Calculated properties

Formula	Space group	System	Method	Remark	Result
Sr4HfO6	R-3c	-	QSGW with the vertex	-	QP energy gap at the vertex-corrected QSGW level 7.11 eV; E_g^dir (QSGW + vertex) 7.12 eV
Pt2LiGe	Cmcm, #63	-	DFT-r2SCAN	-	net spin moment 0.00 μB/atom
MgTlF3	P6_3/mmc, #194	-	DFT-HSE06	-	theoretical min. direct gap 5.85 eV
LaAs5	P2_1/m, #11	-	DFT-HSE06	-	theoretical bandgap energy 0.46 eV
NbAsO4	Pnna, #52	-	DFT-HSE06	-	average volume per atom 13.4 A^3/atom
Al4Sc2Ba6O15	Cc, #9	-	DFT-r2SCAN	without LO-TO splitting	highest phonon wavenumber at q = 0 (without LO–TO splitting) 817 cm^-1
Cd15CuSe16	Im-3m, #229	-	B3LYP	-	ρ_calc 6.54 g/cm^3; signed distance to the hull of all other phases (positive above) 259 meV per atom
OsTcTa2	Fm-3m, #225	-	DFT-r2SCAN	-	elastic shear modulus 138 GPa; Young modulus 358 GPa
orthorhombic RuScSi	-	-	DFT-r2SCAN	-	average volume per atom 15.9 A^3/atom
IrCd16Hg7Se16S8	P1, #1	-	r²SCAN+rVV10	-	maximum atomic magnetic moment μ_max 1.36 μ_B; magnetic polarization J 0.00 T; energetic preference for ferromagnetism over the lowest-lying alternative ordering -11 meV per magnetic atom
Ta2Si	I4/mcm, #140	(112) surface	DFT-r2SCAN	-	work function 4.08 eV
2H-MoS2	P6_3/mmc, #194	-	derived from HSE06, and from the study of doping limits (r²SCAN+rVV10, against HSE06's band edges)	-	energy difference between the n-type and p-type doping limits 4.21 eV
ZnHfN2	P3m1	-	the study of doping limits (r²SCAN, against HSE06's band edges)	-	n-type doping limit (E_CBM − E_F) 1.10 eV; p-type doping limit above the VBM 1.19 eV; minimum of the electron and hole doping limits 1.10 eV
V4Mg2O9	C2/c, #15	-	DFT-r2SCAN	-	bulk modulus B_0 200 GPa
stannite SnCdCu2Te4	-	-	HSE06 with spin-orbit coupling	-	theoretical bandgap energy 0.45 eV
AlCuGeTe4	I-4, #82	-	r²SCAN+rVV10	-	ρ_calc 5.48 g/cm^3; signed distance to the hull of all other phases (positive above) -2 meV per atom; cohesive energy per atom 3.37 eV per atom